Simulation summary

| crystal | space group | method | result |
|---|---|---|---|
| Br$_3$CsIn | P$\bar{1}$ | r2SCAN+rVV10 | modulus of elasticity in shear 4.2 GPa; Young's modulus 11.1 GPa; Poisson's ratio 0.32; volumetric mass density 3.94 g/cc; hydrostatic bulk modulus 8.9 GPa; universal elastic anisotropy index 2.1 |
| Ge$_4$La$_2$Pt$_3$Ti | P$\bar{4}$m2 | DFT-r2SCAN | spectral width of the hyperbolic regime 0.00 eV; mean imaginary part of the interband dielectric function from 800 to 2500 nm 27 |
| La4Pt2Ag5 | P2/m | DFT-r2SCAN | elastic constant C$_{44}$ 23.8 GPa; elastic constant C$_{55}$ 20.1 GPa; elastic constant C$_{66}$ 19.5 GPa; elastic constant C$_{15}$ -6.7 GPa; elastic constant C$_{25}$ 1.1 GPa; elastic constant C$_{35}$ 6.0 GPa |
| Yb2CuGe4O12 | P-1 | DFT-r2SCAN | hole mass along an axis tilted 21° from [1$\bar{1}$1] 1.8 m₀; hole mass along an axis tilted 15° from [10$\bar{1}$] 4.2 m₀; effective mass of holes at 13° to the b-axis 28 m₀ |
| Ca$_3$Cu$_2$Ge$_4$ | C2/m | DFT-r2SCAN | E$_{form}$ -0.53 eV per atom |
| NbSc$_2$Zn | P4/mmm | DFT-r2SCAN | real dielectric function ε$_1$(633 nm) -1.4; imaginary part of the dielectric function at 633 nm 18 |
| K$_2$LaSbTe$_4$ | P2/m | r2SCAN+rVV10 shifted to the HSE06 gap | theoretical energy difference ΔE (absorption onset minus band gap) 0.34 eV; direct absorption onset at α = 10 μm⁻¹ 2.31 eV; α at 589 nm (direct transitions only) 1.6 per μm; maximum theoretical PV efficiency for a 0.5-micrometer-thick absorber (direct absorption only) 18.8 % |
| I$_4$MgMn | R$\bar{3}$m | r2SCAN+U+rVV10 | Mg-site V$_{zz}$ 0.00 ×10²¹ V/m²; Mn-site V$_{zz}$ -0.029 ×10²¹ V/m²; EFG asymmetry (Mn) 0.00; magnitude of e²qQ/h at the Mn site 0.235 MHz; highest zero-field quadrupole resonance frequency of the Mn nuclei 0.070 MHz |
| C$_3$Cr$_4$Sc$_2$Si$_3$ | C2/c | DFT-r2SCAN | ⟨q$_{Bader}$⟩(Sc) 1.61 e; ⟨q$_{Bader}$⟩(Cr) 0.98 e; ⟨q$_{Bader}$⟩(Si) -0.77 e; ⟨q$_{Bader}$⟩(C) -1.62 e |
| Bi$_2$Cl$_9$Cs$_3$ | P$\bar{3}$m1 | r2SCAN+rVV10 | Cs 5p electron count per atom (filled states) 6.0; DOS-weighted average of E − E$_{VBM}$ over occupied Cs 5p states -6.87 eV; Bi 6s electron count per atom (filled states) 1.9; DOS-weighted average of E − E$_{VBM}$ over occupied Bi 6s states -9.10 eV; Bi 6p electron count per atom (filled states) 1.9; Cl 3p electron count per atom (filled states) 5.5 |
| AlGe$_2$Pd$_7$ | I4/mmm | DFT-r2SCAN | Pd-4d N(E$_F$) per eV per Pd atom 0.18; Al-3p N(E$_F$) per eV per Al atom 0.32; Ge-4s N(E$_F$) per eV per Ge atom 0.061; Ge-4p N(E$_F$) per eV per Ge atom 0.37 |
| AlIn$_2$N$_3$ | Cmc2$_1$ | r2SCAN shifted to the HSE06 gap | n$_a$(589 nm) 2.67; refractive index n$_b$ at 589 nm 2.67; index of refraction along c at a wavelength of 589 nm 2.66 |
| NNaO | P2$_1$/c | DFT-r2SCAN | E(VB) − E(VB−1) 0.00 eV |
| Al$_2$Br$_8$Ra | P2/c | r2SCAN+rVV10 | nearest-neighbour Al–Br distance 2.31 Å; nearest-neighbour Ra–Br distance 3.39 Å |
| CeNa$_2$Rb$_2$S$_4$ | C2/m | r2SCAN+rVV10 | E$_{form}$ -1.58 eV per atom |
| Sr4SiAs4 | P-43n | r2SCAN+rVV10 | electron effective mass 1.10 m₀ |
| SSn$_2$Sr$_2$Y$_2$ | I4/mmm | DFT-r2SCAN | R(450 nm) 43 %; R(550 nm) 38 %; R(633 nm) 43 %; R(650 nm) 43 % |
| ZnSc2(SeO3)4 | Pc | DFT-r2SCAN | Zn-site V$_{zz}$ 3.87 ×10²¹ V/m²; EFG asymmetry (Zn) 0.30; magnitude of e²qQ/h at the Zn site 11.4 MHz; highest zero-field quadrupole resonance frequency of the Zn nuclei 3.37 MHz |
| Ag$_2$Cr$_2$MnS$_6$ | C2/m | DFT-r2SCAN | modulus of elasticity in shear 15.5 GPa; Young's modulus 41.7 GPa; Poisson's ratio 0.35; volumetric mass density 4.18 g/cc; hydrostatic bulk modulus 27.1 GPa; universal elastic anisotropy index 54 |
| AlNi$_2$Sc$_3$ | Fd$\bar{3}$m | DFT-r2SCAN | unscreened Drude plasma frequency ħω_p 1.85 eV; lowest plasmon excitation energy 14.67 eV; LSPR quality factor −ε′/ε″ (λ = 633 nm) 0.23; fraction of incident sunlight absorbed by an opaque specimen 41 %; visible light transmittance of a 10 nm film 24 %; mean imaginary part of the interband dielectric function from 800 to 2500 nm 42 |
| AsAu$_2$SbSr$_2$ | P$\bar{6}$m2 | r2SCAN+rVV10 | Au 5d electron count per atom (filled states) 9.7; occupied Au 5d band centre relative to E$_F$ -5.33 eV; Sb 5s electron count per atom (filled states) 1.7; occupied Sb 5s band centre relative to E$_F$ -10.10 eV; Sb 5p electron count per atom (filled states) 4.4; occupied Sb 5p band centre relative to E$_F$ -3.18 eV |
| C$_{12}$H$_{12}$Cl$_4$Cu$_2$N$_6$ | C2/c | DFT-HSE06 | theoretical E$_g$ 2.87 eV |
| Be$_2$CuPd$_3$ | P4/mmm | DFT-r2SCAN | R(450 nm) 55 %; R(550 nm) 56 %; R(633 nm) 63 %; R(650 nm) 64 % |
| K2NdHoTe4 | P2/m | r2SCAN+rVV10 | volume per atom 35.7 Å³/atom |
| Bi$_2$Na$_2$Rb$_3$Tl | P3m1 | r2SCAN+rVV10 | nearest-neighbour Na–Bi distance 3.26 Å; nearest-neighbour Na–Tl distance 3.51 Å; nearest-neighbour Rb–Tl distance 3.66 Å; nearest-neighbour Rb–Bi distance 3.67 Å |
| Ba$_2$O$_{21}$Se$_2$Ta$_6$ | C2/m | DFT-r2SCAN | O 2p electron count per atom (filled states) 4.9; DOS-weighted average of E − E$_{VBM}$ over occupied O 2p states -2.39 eV |
| PdAu14Ga | Amm2 | DFT-r2SCAN | Bader volume averaged over Pd sites 15.9 Å³; Bader volume averaged over Au sites 17.7 Å³; Bader volume averaged over Ga sites 13.0 Å³ |
| Cu$_2$I$_4$RbTl | I222 | r2SCAN shifted to the HSE06 gap with spin–orbit coupling | n$_a$(589 nm) 2.27; refractive index n$_b$ at 589 nm 2.21; index of refraction along c at a wavelength of 589 nm 2.21 |
| RbPtSi | Cmce | DFT-r2SCAN | ratio of absorption cross-section to particle volume for a small sphere suspended in water at wavelengths of 400 to 700 nm 27 μm²/μm³; ratio of absorption cross-section to particle volume for a small sphere suspended in water at wavelengths of 700 to 1350 nm 4.6 μm²/μm³ |
| Bi$_3$La$_4$Ni$_4$Sb$_5$ | P$\bar{4}$m2 | r2SCAN+rVV10 | reflection dip wavelength λ$_{dip}$ 420 nm; reflectance at the dip 38 % |
| AgCa$_2$Pt$_3$Sn$_4$ | P$\bar{4}$m2 | DFT-r2SCAN | ⟨q$_{Bader}$⟩(Ca) 1.47 e; ⟨q$_{Bader}$⟩(Pt) -1.40 e; ⟨q$_{Bader}$⟩(Ag) -0.39 e; ⟨q$_{Bader}$⟩(Sn) 0.42 e |
| Ge$_4$Ni$_3$Sr$_2$Zn | P$\bar{4}$m2 | DFT-r2SCAN | ⟨q$_{Bader}$⟩(Sr) 1.35 e; ⟨q$_{Bader}$⟩(Ni) -0.39 e; ⟨q$_{Bader}$⟩(Zn) 0.10 e; ⟨q$_{Bader}$⟩(Ge) -0.41 e |